Simulation summary

DFT-r2SCAN predicts that Zr2Rh3Al9 [C2/c] has a mean atomic volume of 15.7 A^3/atom. DFT-r2SCAN gives Sc4TiTa3N8 [R-3m] a daylight transmission at 10 nm thickness of 57 %, a hyperbolic spectral bandwidth Δ(ħω) of 0.18 eV and an average interband contribution to Im(ε) in the 800–2500 nm range of 18. r2SCAN+rVV10 shifted to the HSE06 gap gives Mg2ZnCl6 [P-31m] a long-wavelength refractive index of 1.76, a high-frequency relative permittivity of 3.09, a RI at 589 nm of 1.78, a Δn(λ → ∞) of 0.031, an optical anisotropy Δn (589 nm) of 0.033 and an Abbe no. of 49. DFT-HSE06 gives WBaF6 [C2/m] a calculated band gap Eg of 2.16 eV. DFT-r2SCAN predicts that Rh5RuV6 [P2/m] has a formation energy of -0.40 eV/atom. r2SCAN+rVV10 gives RbNa2Te2 [P21/m] a daylight transmission at 10 nm thickness of 91 %, a hyperbolic spectral bandwidth Δ(ħω) of 1.15 eV and an average interband contribution to Im(ε) in the 800–2500 nm range of 0.08. r2SCAN+rVV10 shifted to the HSE06 gap predicts that NpMgKTe3 [P2_1/m] has a principal index of refraction at λ = 589 nm with vibration direction 16° from c of 2.53, a refractive index n along [010] at λ = 589 nm of 2.88 and a n (λ = 589 nm, E at 31° to a) of 2.94. r2SCAN+U gives Li2AgUCl8 [P-1] an average electron effective mass of 17.00 m_0. DFT-r2SCAN predicts that GaBiCa2O6 [P2_1/c] has a modulus of the bismuth nuclear quadrupole coupling e²Qq/h of 49.0 MHz, a Bi NQR frequency ν_NQR (highest line) of 7.65 MHz, an electric field gradient Vzz at Ga of -0.69 ×10²¹ V/m², an EFG asymmetry parameter η at the Ga site of 0.62, a modulus of the gallium nuclear quadrupole coupling e²Qq/h of 2.83 MHz and a Ga NQR frequency ν_NQR (highest line) of 1.51 MHz. DFT-r2SCAN predicts that Zr10Sn7 [P-31m] has a Zr 4d partial density of states at the Fermi level per eV per Zr atom of 0.81, a Sn 5s partial density of states at the Fermi level per eV per Sn atom of 0.004 and a Sn 5p partial density of states at the Fermi level per eV per Sn atom of 0.10. r2SCAN+rVV10 predicts that Cs2HfTe3 [Cmcm] has a mean atomic volume of 43.8 A^3/atom. DFT-HSE06 gives MnLi4Si2O7 [Cc] a calculated band gap Eg of 5.06 eV. DFT-r2SCAN predicts that AuNb4C2As [P-6m2] has a CIELAB lightness L* of 76, an a* value of 5, a colour coordinate b* of 0.00 and a CIELAB chroma of 5. r2SCAN+rVV10 predicts that NpSr2Cs3Se6 [C2/m] has a nearest-neighbour bond length d(Np–Se) of 2.78 angstrom, a nearest-neighbour bond length d(Sr–Se) of 3.11 angstrom and a nearest-neighbour bond length d(Cs–Se) of 3.53 angstrom. r2SCAN+U+rVV10 shifted to the HSE06 gap predicts that Ga2MnI2Br6 [C2/m] has a refractive index n along [010] at λ = 589 nm of 1.89, a refractive index at 589 nm nearly parallel to a* of 1.98 and a principal index of refraction at λ = 589 nm with vibration direction 4° from c of 2.07. r2SCAN+U gives MnY3O7 [C222_1] a bulk modulus B0 of 156 GPa. r2SCAN+U+rVV10 gives MnSrTlCl5 [C2/c] a splitting between the top valence band and the next same-spin band of 0.20 eV. DFT-HSE06 gives SnFr6Cl8 [R-3] a calculated band gap Eg of 4.53 eV. r2SCAN+U predicts that PuNiMgO6 [C2/c] has a modulus of the nickel nuclear quadrupole coupling e²Qq/h of 18.6 MHz and a Ni NQR frequency ν_NQR (highest line) of 9.31 MHz. DFT-r2SCAN gives SrCuAuSi2 [I-4m2] an imaginary dielectric function ε2 (interband only) at 3 eV of 13 and an imaginary dielectric function ε2 (interband only) at 5 eV of 5.9. DFT-r2SCAN gives Ga3PtLa3 [C2/m] a density of states at the Fermi level with spin-orbit coupling of 0.72 per eV per atom. DFT-r2SCAN predicts that Rb4KMg3F12 [Im-3m] has a net spin moment of 0.05 μB/atom. r2SCAN with spin–orbit coupling predicts that Au2K2Cs2O [C2/m] has a SOC-induced valence-band spin splitting of 0.00 meV, a spin-splitting parameter α of the valence band of 0.00 eV Å, a magnitude of the conduction-band spin splitting of 0.00 meV and a linear spin-splitting coefficient of the conduction band of 0.00 eV Å. DFT-r2SCAN gives L21 Co2MnTi a mean atomic volume of 12.5 A^3/atom.